Relaxed structures from a DFT study of SiMe3(NMe2) adsorbed on bare α-Al2O3(1-102)

They can include metastable forms and reference structures, such as a clean host or a free molecule. Learned potentials proposed many of the starting structures, and made any amorphous part.

A slab (Al60C5H15NO90Si), relaxed in r2SCAN+rVV10 with the first 50 atoms held:
172
Lattice="10.7983 0 0 0.6738 11.2722 0 0 0 30" pbc="T T F"
O 1.942 0.214 5
O 6.597 0.615 5
O 8.556 2.468 5
O 2.412 2.869 5
O 4.371 4.723 5
O 9.026 5.123 5
O 10.985 6.977 5
O 4.841 7.378 5
O 6.8 9.231 5
O 0.657 9.632 5
Al 8.32 0.701 5.405
Al 1.066 1.7 5.405
Al 4.136 2.955 5.405
Al 7.68 3.955 5.405
Al 10.749 5.21 5.405
Al 3.495 6.209 5.405
Al 6.565 7.464 5.405
Al 10.109 8.464 5.405
Al 2.38 9.719 5.405
Al 5.924 10.718 5.405
O 10.227 0.906 5.92
O 4.373 1.151 5.92
O 6.042 3.16 5.92
O 10.987 3.405 5.92
O 1.858 5.415 5.92
O 6.802 5.66 5.92
O 8.472 7.669 5.92
O 2.618 7.914 5.92
O 4.287 9.924 5.92
O 9.231 10.169 5.92
Al 2.884 0.315 6.686
Al 6.163 1.457 6.686
Al 9.498 2.569 6.686
Al 1.978 3.712 6.686
Al 5.314 4.824 6.686
Al 8.592 5.966 6.686
Al 1.129 7.078 6.686
Al 4.408 8.221 6.686
Al 7.743 9.333 6.686
Al 11.021 10.475 6.686
O 7.975 1.323 7.135
O 1.775 1.754 7.135
O 3.791 3.577 7.135
O 8.389 4.008 7.135
O 10.404 5.831 7.135
O 4.204 6.263 7.135
O 6.22 8.086 7.135
O 10.818 8.517 7.135
O 2.035 10.34 7.135
O 6.633 10.772 7.135
O 5.486 1.725 8.412
O 10.096 2.152 8.412
O 1.302 3.978 8.413
O 5.909 4.405 8.412
O 7.915 6.233 8.412
O 1.725 6.661 8.411
O 3.731 8.489 8.413
O 8.338 8.915 8.411
O 10.345 10.743 8.411
O 4.153 11.17 8.412
Al 8.593 0.927 8.803
Al 1.109 2.049 8.806
Al 4.407 3.179 8.804
Al 7.717 4.304 8.804
Al 11.023 5.435 8.803
Al 3.535 6.561 8.804
Al 6.835 7.69 8.803
Al 10.147 8.817 8.803
Al 2.657 9.951 8.807
Al 5.958 11.071 8.803
O 7.096 0.096 9.496
O 1.236 0.346 9.504
O 2.913 2.348 9.502
O 7.848 2.599 9.497
O 9.526 4.604 9.497
O 3.662 4.853 9.499
O 5.339 6.858 9.498
O 10.277 7.109 9.496
O 1.157 9.115 9.496
O 6.091 9.363 9.496
Al 3.04 0.646 10.215
Al 6.352 1.765 10.19
Al 9.661 2.897 10.189
Al 2.164 4.019 10.193
Al 5.465 5.15 10.191
Al 8.78 6.277 10.185
Al 1.286 7.409 10.186
Al 4.592 8.536 10.191
Al 7.895 9.662 10.187
Al 11.213 10.785 10.192
O 4.853 0.544 10.584
O 9.458 0.97 10.58
O 0.671 2.792 10.588
O 5.274 3.223 10.584
O 7.276 5.054 10.582
O 1.088 5.479 10.58
O 3.093 7.309 10.582
O 7.7 7.732 10.579
O 9.705 9.561 10.58
O 3.522 9.991 10.589
O 2.397 0.928 11.895
O 6.974 1.372 11.858
O 8.978 3.199 11.854
O 2.787 3.625 11.861
O 4.791 5.45 11.862
O 9.394 5.884 11.857
O 0.613 7.703 11.856
O 5.213 8.13 11.861
O 7.218 9.957 11.856
O 1.027 10.387 11.86
Al 5.419 0.128 12.316
Al 8.783 1.237 12.301
Al 1.293 2.343 12.315
Al 4.59 3.474 12.307
Al 7.87 4.639 12.303
Al 0.407 5.75 12.3
Al 3.685 6.896 12.305
Al 7.024 7.997 12.3
Al 10.306 9.142 12.298
Al 2.861 10.304 12.33
O 10.568 1.545 13.064
O 4.732 1.792 13.083
O 6.382 3.807 13.077
O 0.526 4.055 13.065
O 2.2 6.06 13.069
O 7.144 6.299 13.071
O 8.815 8.307 13.064
O 2.962 8.559 13.079
O 4.638 10.548 13.103
O 9.575 10.806 13.068
Al 6.624 1.997 13.571
Al 9.696 3.256 13.566
Al 2.42 4.261 13.571
Al 5.505 5.503 13.576
Al 9.053 6.505 13.583
Al 1.325 7.764 13.579
Al 4.868 8.754 13.584
Al 7.943 10.005 13.567
Al 0.669 11.005 13.581
Al 3.119 0.989 13.828
O 6.402 0.216 13.991
O 8.347 2.086 13.994
O 2.171 2.503 13.995
O 4.15 4.335 14.002
O 8.816 4.738 13.994
O 10.775 6.593 13.994
O 4.632 6.988 14.002
O 6.597 8.838 14
O 11.234 9.239 13.999
O 2.381 11.086 13.999
H 0.134 1.387 15.542
H 4.734 2.748 15.605
H 5.418 10.473 15.672
N 3.604 0.966 15.832
H 5.692 1.24 15.833
C 4.806 1.798 16.14
H 3.683 10.221 16.051
H 1.299 3.877 16.242
C 4.563 10.837 16.248
H 3.066 3.964 16.275
H 1.223 11.137 16.378
C 0.538 0.954 16.458
Si 2.22 1.664 16.833
C 2.193 3.537 16.772
H 4.892 1.997 17.213
H 10.667 1.226 17.281
H 4.817 10.778 17.309
H 2.151 3.95 17.783
C 2.578 1.162 18.608
H 2.434 0.093 18.779
H 3.576 1.428 18.962
H 1.862 1.687 19.247

A slab (Al60C5H15NO90Si), relaxed in r2SCAN+rVV10 with the first 50 atoms held:
172
Lattice="10.7983 0 0 0.6738 11.2722 0 0 0 30" pbc="T T F"
O 1.942 0.214 5
O 6.597 0.615 5
O 8.556 2.468 5
O 2.412 2.869 5
O 4.371 4.723 5
O 9.026 5.123 5
O 10.985 6.977 5
O 4.841 7.378 5
O 6.8 9.231 5
O 0.657 9.632 5
Al 8.32 0.701 5.405
Al 1.066 1.7 5.405
Al 4.136 2.955 5.405
Al 7.68 3.955 5.405
Al 10.749 5.21 5.405
Al 3.495 6.209 5.405
Al 6.565 7.464 5.405
Al 10.109 8.464 5.405
Al 2.38 9.719 5.405
Al 5.924 10.718 5.405
O 10.227 0.906 5.92
O 4.373 1.151 5.92
O 6.042 3.16 5.92
O 10.987 3.405 5.92
O 1.858 5.415 5.92
O 6.802 5.66 5.92
O 8.472 7.669 5.92
O 2.618 7.914 5.92
O 4.287 9.924 5.92
O 9.231 10.169 5.92
Al 2.884 0.315 6.686
Al 6.163 1.457 6.686
Al 9.498 2.569 6.686
Al 1.978 3.712 6.686
Al 5.314 4.824 6.686
Al 8.592 5.966 6.686
Al 1.129 7.078 6.686
Al 4.408 8.221 6.686
Al 7.743 9.333 6.686
Al 11.021 10.475 6.686
O 7.975 1.323 7.135
O 1.775 1.754 7.135
O 3.791 3.577 7.135
O 8.389 4.008 7.135
O 10.404 5.831 7.135
O 4.204 6.263 7.135
O 6.22 8.086 7.135
O 10.818 8.517 7.135
O 2.035 10.34 7.135
O 6.633 10.772 7.135
O 5.486 1.725 8.413
O 10.097 2.152 8.412
O 1.303 3.978 8.413
O 5.909 4.405 8.413
O 7.915 6.233 8.412
O 1.726 6.66 8.411
O 3.731 8.489 8.413
O 8.337 8.915 8.41
O 10.344 10.744 8.411
O 4.152 11.17 8.413
Al 8.593 0.929 8.804
Al 1.109 2.049 8.806
Al 4.407 3.18 8.805
Al 7.718 4.304 8.804
Al 11.023 5.434 8.803
Al 3.536 6.56 8.804
Al 6.834 7.689 8.803
Al 10.146 8.816 8.802
Al 2.657 9.95 8.807
Al 5.957 11.072 8.803
O 7.095 0.097 9.496
O 1.236 0.345 9.502
O 2.914 2.347 9.501
O 7.848 2.599 9.498
O 9.526 4.604 9.497
O 3.663 4.853 9.498
O 5.339 6.858 9.499
O 10.276 7.109 9.495
O 1.156 9.114 9.494
O 6.09 9.363 9.496
Al 3.038 0.645 10.217
Al 6.351 1.766 10.191
Al 9.664 2.897 10.19
Al 2.165 4.018 10.192
Al 5.466 5.149 10.194
Al 8.779 6.277 10.185
Al 1.287 7.408 10.183
Al 4.592 8.536 10.191
Al 7.892 9.664 10.186
Al 11.212 10.786 10.186
O 4.851 0.545 10.588
O 9.459 0.971 10.579
O 0.674 2.791 10.589
O 5.274 3.223 10.587
O 7.277 5.053 10.583
O 1.089 5.478 10.579
O 3.093 7.309 10.582
O 7.7 7.733 10.579
O 9.703 9.561 10.576
O 3.522 9.99 10.589
O 2.393 0.92 11.898
O 6.972 1.375 11.859
O 8.983 3.198 11.857
O 2.792 3.626 11.855
O 4.794 5.454 11.863
O 9.396 5.883 11.856
O 0.613 7.701 11.852
O 5.212 8.134 11.861
O 7.215 9.963 11.855
O 1.026 10.384 11.852
Al 5.414 0.133 12.32
Al 8.781 1.247 12.298
Al 1.303 2.342 12.319
Al 4.591 3.47 12.315
Al 7.873 4.636 12.305
Al 0.409 5.746 12.299
Al 3.687 6.898 12.305
Al 7.023 7.997 12.3
Al 10.304 9.135 12.288
Al 2.856 10.305 12.329
O 10.57 1.547 13.066
O 4.734 1.787 13.101
O 6.384 3.806 13.076
O 0.534 4.052 13.068
O 2.201 6.061 13.066
O 7.146 6.3 13.072
O 8.815 8.308 13.057
O 2.958 8.563 13.081
O 4.628 10.55 13.112
O 9.574 10.81 13.057
Al 6.627 2 13.573
Al 9.704 3.256 13.578
Al 2.428 4.261 13.563
Al 5.505 5.505 13.578
Al 9.053 6.505 13.581
Al 1.323 7.763 13.575
Al 4.871 8.756 13.587
Al 7.947 10.007 13.558
Al 11.451 11.006 13.557
Al 3.11 0.971 13.855
O 6.41 0.219 13.996
O 8.349 2.086 13.995
O 2.202 2.506 13.988
O 4.152 4.343 14.002
O 8.819 4.738 13.993
O 10.775 6.593 13.991
O 4.634 6.993 14.002
O 6.601 8.84 13.993
O 11.227 9.239 13.989
O 2.352 11.094 14.012
H 0.309 1.85 15.553
H 5.836 10.692 15.582
H 5.482 1.642 15.783
N 3.568 0.777 15.868
H 4.151 2.824 15.852
H 4.239 9.932 15.873
H 1.792 9.95 16.102
C 4.513 1.869 16.234
C 4.911 10.747 16.154
H 1.2 3.093 16.428
C 0.787 2.087 16.503
Si 2.075 0.822 16.957
C 1.986 10.397 17.077
H 5.134 10.641 17.222
H 4.674 1.921 17.313
H 10.831 2.082 17.296
H 1.029 10.498 17.598
H 2.6 9.713 17.667
C 2.669 1.271 18.679
H 2.942 2.323 18.778
H 3.511 0.668 19.026
H 1.839 1.086 19.366

A slab (Al60C5H15NO90Si), relaxed in r2SCAN+rVV10 with the first 50 atoms held:
172
Lattice="10.7983 0 0 0.6738 11.2722 0 0 0 30" pbc="T T F"
O 1.942 0.214 5
O 6.597 0.615 5
O 8.556 2.468 5
O 2.412 2.869 5
O 4.371 4.723 5
O 9.026 5.123 5
O 10.985 6.977 5
O 4.841 7.378 5
O 6.8 9.231 5
O 0.657 9.632 5
Al 8.32 0.701 5.405
Al 1.066 1.7 5.405
Al 4.136 2.955 5.405
Al 7.68 3.955 5.405
Al 10.749 5.21 5.405
Al 3.495 6.209 5.405
Al 6.565 7.464 5.405
Al 10.109 8.464 5.405
Al 2.38 9.719 5.405
Al 5.924 10.718 5.405
O 10.227 0.906 5.92
O 4.373 1.151 5.92
O 6.042 3.16 5.92
O 10.987 3.405 5.92
O 1.858 5.415 5.92
O 6.802 5.66 5.92
O 8.472 7.669 5.92
O 2.618 7.914 5.92
O 4.287 9.924 5.92
O 9.231 10.169 5.92
Al 2.884 0.315 6.686
Al 6.163 1.457 6.686
Al 9.498 2.569 6.686
Al 1.978 3.712 6.686
Al 5.314 4.824 6.686
Al 8.592 5.966 6.686
Al 1.129 7.078 6.686
Al 4.408 8.221 6.686
Al 7.743 9.333 6.686
Al 11.021 10.475 6.686
O 7.975 1.323 7.135
O 1.775 1.754 7.135
O 3.791 3.577 7.135
O 8.389 4.008 7.135
O 10.404 5.831 7.135
O 4.204 6.263 7.135
O 6.22 8.086 7.135
O 10.818 8.517 7.135
O 2.035 10.34 7.135
O 6.633 10.772 7.135
O 5.487 1.724 8.413
O 10.093 2.151 8.413
O 1.302 3.979 8.412
O 5.909 4.406 8.412
O 7.916 6.233 8.411
O 1.725 6.66 8.412
O 3.731 8.489 8.412
O 8.339 8.916 8.411
O 10.344 10.744 8.412
O 4.154 11.17 8.412
Al 8.59 0.928 8.805
Al 1.105 2.053 8.803
Al 4.411 3.181 8.804
Al 7.717 4.305 8.804
Al 11.022 5.434 8.803
Al 3.535 6.56 8.804
Al 6.838 7.689 8.803
Al 10.148 8.815 8.804
Al 2.652 9.946 8.804
Al 5.964 11.073 8.805
O 7.096 0.097 9.502
O 1.233 0.346 9.498
O 2.912 2.351 9.498
O 7.846 2.599 9.501
O 9.525 4.603 9.497
O 3.664 4.854 9.5
O 5.341 6.858 9.498
O 10.278 7.107 9.497
O 1.156 9.114 9.497
O 6.093 9.363 9.495
Al 3.043 0.643 10.19
Al 6.352 1.768 10.205
Al 9.652 2.896 10.193
Al 2.169 4.021 10.191
Al 5.468 5.152 10.196
Al 8.781 6.274 10.189
Al 1.286 7.406 10.188
Al 4.596 8.533 10.187
Al 7.898 9.661 10.189
Al 11.207 10.789 10.19
O 4.85 0.545 10.585
O 9.452 0.971 10.587
O 0.665 2.799 10.583
O 5.274 3.226 10.584
O 7.279 5.051 10.581
O 1.091 5.478 10.582
O 3.095 7.306 10.582
O 7.704 7.732 10.578
O 9.708 9.561 10.581
O 3.517 9.988 10.581
O 2.367 0.94 11.859
O 6.955 1.38 11.885
O 8.979 3.197 11.861
O 2.788 3.624 11.861
O 4.803 5.446 11.872
O 9.403 5.877 11.858
O 0.614 7.704 11.858
O 5.214 8.136 11.855
O 7.228 9.954 11.857
O 1.029 10.389 11.858
Al 5.457 0.139 12.315
Al 8.76 1.24 12.315
Al 1.259 2.377 12.305
Al 4.608 3.492 12.312
Al 7.862 4.629 12.307
Al 0.413 5.747 12.304
Al 3.693 6.885 12.307
Al 7.024 7.997 12.298
Al 10.304 9.145 12.304
Al 2.84 10.255 12.305
O 10.572 1.545 13.069
O 4.708 1.786 13.077
O 6.382 3.8 13.082
O 0.533 4.044 13.072
O 2.2 6.053 13.072
O 7.153 6.3 13.055
O 8.818 8.307 13.07
O 2.958 8.555 13.068
O 4.632 10.562 13.073
O 9.576 10.806 13.072
Al 3.078 0.994 13.583
Al 9.696 3.248 13.579
Al 2.434 4.248 13.579
Al 5.52 5.508 13.62
Al 9.053 6.503 13.577
Al 1.324 7.76 13.583
Al 4.868 8.762 13.577
Al 7.94 10 13.58
Al 0.681 11.015 13.582
Al 6.604 1.996 13.686
O 6.391 0.203 13.997
O 8.36 2.076 14
O 2.203 2.482 14
O 4.152 4.34 14.01
O 8.816 4.734 13.999
O 10.775 6.59 13.995
O 4.622 6.998 13.988
O 6.591 8.831 13.994
O 11.247 9.246 13.994
O 2.405 11.099 13.995
H 5.311 2.953 15.304
H 6.625 5.441 15.432
H 6.965 2.407 15.902
C 5.883 2.432 16.088
H 5.521 1.408 16.19
H 5.088 5.903 16.267
C 6.166 5.817 16.386
H 6.571 6.828 16.507
H 3.45 4.362 16.796
H 8.5 4.529 16.799
N 6.521 4.953 17.482
Si 5.603 3.483 17.631
C 3.789 3.892 17.722
C 7.964 4.911 17.681
H 3.203 2.977 17.848
H 8.34 5.92 17.883
H 8.212 4.288 18.54
H 3.562 4.558 18.556
H 7.187 2.15 19.019
C 6.18 2.552 19.139
H 5.514 1.707 19.328
H 6.171 3.189 20.026

A slab (Al60C5H15NO90Si), relaxed in r2SCAN+rVV10 with the first 50 atoms held:
172
Lattice="10.7983 0 0 0.6738 11.2722 0 0 0 30" pbc="T T F"
O 1.942 0.214 5
O 6.597 0.615 5
O 8.556 2.468 5
O 2.412 2.869 5
O 4.371 4.723 5
O 9.026 5.123 5
O 10.985 6.977 5
O 4.841 7.378 5
O 6.8 9.231 5
O 0.657 9.632 5
Al 8.32 0.701 5.405
Al 1.066 1.7 5.405
Al 4.136 2.955 5.405
Al 7.68 3.955 5.405
Al 10.749 5.21 5.405
Al 3.495 6.209 5.405
Al 6.565 7.464 5.405
Al 10.109 8.464 5.405
Al 2.38 9.719 5.405
Al 5.924 10.718 5.405
O 10.227 0.906 5.92
O 4.373 1.151 5.92
O 6.042 3.16 5.92
O 10.987 3.405 5.92
O 1.858 5.415 5.92
O 6.802 5.66 5.92
O 8.472 7.669 5.92
O 2.618 7.914 5.92
O 4.287 9.924 5.92
O 9.231 10.169 5.92
Al 2.884 0.315 6.686
Al 6.163 1.457 6.686
Al 9.498 2.569 6.686
Al 1.978 3.712 6.686
Al 5.314 4.824 6.686
Al 8.592 5.966 6.686
Al 1.129 7.078 6.686
Al 4.408 8.221 6.686
Al 7.743 9.333 6.686
Al 11.021 10.475 6.686
O 7.975 1.323 7.135
O 1.775 1.754 7.135
O 3.791 3.577 7.135
O 8.389 4.008 7.135
O 10.404 5.831 7.135
O 4.204 6.263 7.135
O 6.22 8.086 7.135
O 10.818 8.517 7.135
O 2.035 10.34 7.135
O 6.633 10.772 7.135
O 5.485 1.721 8.411
O 10.097 2.147 8.413
O 1.304 3.983 8.41
O 5.91 4.404 8.409
O 7.915 6.236 8.409
O 1.725 6.67 8.411
O 3.73 8.492 8.414
O 8.336 8.916 8.41
O 10.348 10.739 8.411
O 4.147 11.165 8.419
Al 8.601 0.92 8.801
Al 1.11 2.051 8.808
Al 4.404 3.178 8.804
Al 7.719 4.307 8.802
Al 11.029 5.447 8.806
Al 3.53 6.565 8.805
Al 6.834 7.687 8.801
Al 10.149 8.819 8.797
Al 2.65 9.944 8.808
Al 5.957 11.07 8.802
O 7.098 0.094 9.492
O 1.226 0.339 9.519
O 2.911 2.342 9.498
O 7.855 2.595 9.494
O 9.527 4.609 9.489
O 3.663 4.854 9.495
O 5.341 6.861 9.495
O 10.275 7.116 9.491
O 1.155 9.123 9.52
O 6.09 9.364 9.498
Al 3.035 0.632 10.207
Al 6.356 1.764 10.181
Al 9.659 2.906 10.18
Al 2.163 4.032 10.189
Al 5.468 5.155 10.182
Al 8.788 6.277 10.186
Al 1.284 7.413 10.22
Al 4.59 8.534 10.197
Al 7.891 9.659 10.177
Al 11.219 10.775 10.227
O 4.851 0.535 10.584
O 9.468 0.955 10.591
O 0.665 2.805 10.573
O 5.277 3.219 10.574
O 7.279 5.055 10.571
O 1.092 5.491 10.579
O 3.099 7.312 10.585
O 7.711 7.737 10.584
O 9.703 9.567 10.566
O 3.5 9.983 10.607
O 6.987 1.356 11.844
O 8.982 3.201 11.841
O 4.799 5.45 11.849
O 2.351 0.939 11.859
O 2.786 3.614 11.853
O 9.401 5.882 11.854
O 0.609 7.703 11.878
O 5.226 8.145 11.856
O 7.251 9.954 11.86
O 0.98 10.323 11.985
Al 10.319 9.088 12.221
Al 5.45 0.111 12.303
Al 8.795 1.226 12.3
Al 1.269 2.398 12.293
Al 4.596 3.495 12.291
Al 7.883 4.64 12.287
Al 0.444 5.834 12.326
Al 3.675 6.898 12.316
Al 7.027 7.999 12.302
Al 2.804 10.208 12.362
O 10.57 1.581 13.042
O 6.396 3.799 13.048
O 4.73 1.788 13.052
O 0.543 4.061 13.069
O 2.219 6.015 13.053
O 7.162 6.303 13.06
O 8.867 8.317 13.101
O 2.991 8.535 13.132
O 4.639 10.566 13.084
O 9.63 10.743 13.121
Al 6.623 2.002 13.548
Al 9.71 3.272 13.549
Al 3.092 0.993 13.556
Al 2.446 4.245 13.589
Al 5.521 5.493 13.567
Al 9.055 6.489 13.579
Al 4.873 8.747 13.588
Al 7.956 10.004 13.585
Al 11.43 11.14 13.742
O 6.408 0.23 13.978
O 8.351 2.083 13.966
O 2.215 2.476 13.997
O 4.178 4.319 13.981
O 8.805 4.726 13.988
O 10.753 6.582 14.005
O 4.675 6.976 13.98
O 6.609 8.842 13.991
O 2.409 11.121 13.99
Al 1.534 7.518 14.129
O 0.711 9.187 14.507
H 8.286 0.735 15.604
H 2.976 6.107 15.645
N 10.281 0.06 15.72
H 9.132 10.243 15.81
H 0.985 1.55 15.857
C 2.224 6.866 15.888
H 3.45 9.597 16.019
Si 0.982 9.737 16.049
H 10.121 2.115 16.119
C 9.525 11.224 16.1
C 10.826 1.299 16.312
H 1.399 6.36 16.403
H 2.722 7.496 16.627
C 2.711 10.058 16.673
H 2.932 11.125 16.712
H 9.902 8.36 16.964
H 8.737 0.022 17.185
C 10.82 8.809 17.346
H 0.136 1.213 17.398
H 2.841 9.636 17.672
H 0.64 8.009 17.75
H 10.554 9.472 18.175
